Simulation summary

| crystal | space group | system | method | remark | result |
|---|---|---|---|---|---|
| orthorhombic CuCoGaO4 (copper cobalt gallium oxide) | Imma, #74 | - | r²SCAN | not the ground state; doubtful | density of electronic states g(E) within roughly 0.4 eV on either side of the Fermi level 0.297 states/eV per atom; spin polarization near the Fermi level -85.87 % |
| rhombohedral MgHfO3 (magnesium hafnium oxide) | R-3, #148 | - | HSE | - | V/N 11.5 Å³/atom |
| LaYBi2 | R-3m | (11-20) surface, 11.3 Å film | GGA-PBEsol | - | density of electronic states g(E) within roughly 0.2 eV on either side of the Fermi level 0.394 states/eV per atom |
| orthorhombic Y3AlSe2 (yttrium aluminum selenide) | Immm, #71 | (001) facet, film thickness 12.7 Å | r²SCAN | - | γ_surf 1.04 J/m2 |
| Ag8Sn | I4/mmm | - | GGA-PBEsol | - | density of electronic states g(E) within roughly 0.4 eV on either side of the Fermi level 0.271 states/eV per atom |
| orthorhombic Zn3STe2 | Imm2, #44 | (010) facet, film thickness 12.4 Å | Stillinger-Weber (force field) | - | γ_surf 0.77 J/m2 |
| NaGeP | R3m | neutral P vacancy, 48-atom cell | LDA | doubtful | calculated width of the largest electronic gap close to E_F 0.227 eV |
| trigonal Hf8C3N3S2 | P-3m1, #164 | neutral missing N atom (site 2 of 2), cell size N_atoms = 48 | r2SCAN+D3(BJ) | - | density of electronic states g(E) within roughly 0.4 eV on either side of the Fermi level 0.298 states/eV per atom |
| tetragonal Mg3Sc12Zr intermetallic | P4/mmm, #123 | substitutional Hf on the Sc site (site 2 of 5), on 1 of 24 sublattice sites | N12 | doubtful: it includes the strain energy of another functional's geometry | substitution energy E_sub 0.10 eV |
| Y6MnSn2 intermetallic | - | (10-10) thin film, thickness ≈ 14 Å, indices referred to the ordered cell, Pb substituted for the outermost Sn | HSE12 | - | density of electronic states g(E) within roughly 0.2 eV on either side of the Fermi level 0.347 states/eV per atom; spin polarization near the Fermi level 38.49 %; highest spin moment of any atom 4.183 μB |
| Ba5V5O14 | P-3m1 | Lu substituting for Ba (9-fold site), 1 in 5 | BLYP | doubtful: it includes the strain energy of another functional's geometry | substitution energy E_sub 1.39 eV |
| tetragonal Mg2Pd9In intermetallic | P4/mmm, #123 | - | r²SCAN | - | cell length a 3.959 Å; cell parameter along the c axis 11.84 Å |
| BaCdBiF | P4/nmm | (100) surface, 4.6 Å film | r²SCAN | - | γ_surf 0.48 J/m2 |
| hexagonal TaSn2 intermetallic | P6222, #180 | (0001) facet, film thickness 12.3 Å | HSE | - | vacuum work function 4.29 eV |
| La4O | R-3m | Cl substituting for O, 1 in 7 | r²SCAN | - | substitution energy E_sub 2.03 eV |
| filled skutterudite Co4SnSb12 | - | substitutional Zn on the Co site, on 1 of 8 sublattice sites | r²SCAN | - | density of electronic states g(E) within roughly 0.4 eV on either side of the Fermi level 0.377 states/eV per atom |
| triclinic Pd5Bi2 intermetallic | P-1, #2 | neutral missing Pd atom (site 2 of 4), cell size N_atoms = 28 | GGA-PBEsol | - | density of electronic states g(E) within roughly 0.4 eV on either side of the Fermi level 0.498 states/eV per atom |
| Y3PtIn5 | P31m | Zn substituting for In (9-fold site), 1 in 15 | r²SCAN | - | density of electronic states g(E) within roughly 0.4 eV on either side of the Fermi level 0.301 states/eV per atom |
| NiTe | R3m | Se substituting for Te, 1 in 15 | r2SCAN+SOC | doubtful: it includes the strain energy of another functional's geometry | substitution energy E_sub -0.14 eV |
| tetragonal Hf4VC5 (hafnium vanadium carbide) | I4/mmm, #139 | (110) facet, film thickness 9.1 Å | r²SCAN | - | calculated energy gap 0.00 eV |
| orthorhombic Fr2MgS2 (francium magnesium sulfide) | Ibam, #72 | neutral missing Fr atom, cell size N_atoms = 30 | HSE | - | total magnetic moment per cell 0.997 μB; highest spin moment of any atom 0.174 μB |
| rhombohedral V2CAs2 | R-3m, #166 | - | HSE12s | - | calculated energy gap 0.00 eV |
| hexagonal MgSc4C2S | P-6m2, #187 | neutral missing S atom, 32 atoms per supercell, pure elements as reference | PET-OMat-S (machine-learned potential) | - | defect formation energy 3.81 eV |
| InSb2O4Cl | P4/mmm | - | r²SCAN | - | cell length a 3.720 Å; cell parameter along the c axis 8.740 Å; density 6.287 g/cm³; ⟨d_NN⟩ 2.305 Å; average bond length from Cl to its 20 closest atoms 3.476 Å |
| monoclinic RbKOsO2F4 | Cm, #8 | - | SevenNet-0 (machine-learned potential) | - | bulk elastic modulus 26 GPa |
| rhombohedral Na2ScO6I | R-3, #148 | substitutional Te on the I site, on 1 of 4 sublattice sites | HSE | - | calculated width of the largest electronic gap close to E_F 3.984 eV; calculated HOMO-LUMO energy gap ΔE_HL 0.000 eV |
| Hf2ZrTiN2 | Amm2 | (010) surface, 15.0 Å film | HSE | doubtful: it includes the strain energy of another functional's geometry | γ_surf 2.41 J/m2 |
| monoclinic Sn3Ge2Si7 | Cm, #8 | neutral missing Sn atom (next to 1 Ge, 1 Si and 2 Sn), 36 atoms per supercell, pure elements as reference | r²SCAN | - | defect formation energy 1.06 eV |
| orthorhombic Ba6Au2Al intermetallic | Fmmm, #69 | - | GGA-PBEsol | without LO-TO splitting | highest Γ-point phonon frequency 177 cm^-1 |
| tetragonal YAgCu intermetallic | I4mm, #107 | - | HSE | - | calculated energy gap 0.00 eV |
| Y4Fe4InGa | C2/m | - | SOGGA11 | - | V/N 21.3 Å³/atom |
| rhombohedral ordered Ba0.5Sr0.5F | R-3m, #166 | (11-20) facet, film thickness 11.0 Å | HISS+SOC | - | density of electronic states g(E) within roughly 0.2 eV on either side of the Fermi level 0.221 states/eV per atom |